DFT results

With PBEsol, we obtain for Ti₃Ru(1 1 0) (P4/mmm) (film 6.4 angstroms in thickness) a WF of 4.33 eV. With r2SCAN+rVV10, we obtain for a neutral lithium monovacancy (V_Li) in RbLiWO₄ (I4̄) (28-atom supercell, referenced to the pure elements) a formation energy of 6.15 eV. With WC, we obtain for SrGa₂Al(0 0 1) (Pnma) (film 11.4 angstroms in thickness) (remark: doubtful) a mean density of states in a window of roughly ±0.2 eV centred on EF of 0.422 states/eV per atom. With vdW-DF-cx, we obtain for a selenium-for-bromine substitution (Se_Br) in Sr₂TeBr₂ (P3̄m1) (1 in every 12 substituted) a net magnetic moment of the simulation cell (spin only) of 1 μ_B and a maximum spin magnetic moment on a single atom of 0.613 μ_B. Calculations on chalcopyrite BeGeAs₂(1 1 0) (film 15.3 angstroms in thickness) with HSE06 yield an average distance from each atom to its closest neighbor of 2.282 Å, a film thickness (nucleus to nucleus) of 13.79 Å and a smallest interatomic separation of 2.197 Å. With mTASK, we obtain for Ti₉Al₃CN₂ (P3̄m1) a calculated electronic band gap of 0.00 eV. With HSE06, we obtain for an yttrium-for-tantalum substitution (Y_Ta) in β-TaNO (1 in every 8 substituted) a calculated largest eigenvalue gap in the neighborhood of the Fermi level of 2.667 eV and a calculated gap between the highest occupied and lowest unoccupied levels of 2.667 eV. Measurements on undoped TaNO (P21/c) find a band gap of 2.5 eV. Calculations on a neutral oxygen monovacancy (V_O) in TlCrC₂O₆ (R3̄) (30-atom supercell) with PBEsol+DMFT yield a largest long-lived d-shell local moment in the paramagnetic state of 3.081 μ_B and a largest unscreened (instantaneous) d-shell local moment of 3.237 μ_B.